Simulation summary

1. WMoPtSi3 in Amm2: MACE-MPA-0 (machine-learned potential) min. optical phonon freq. at Γ (imag. as negative) 72.10 cm^-1
2. WN in P6_3mc, no. 186: LDA (VWN) density of states within about 0.2 eV of the Fermi energy 0.693 states/eV per atom, mean Fermi speed 3.909 10⁵ m/s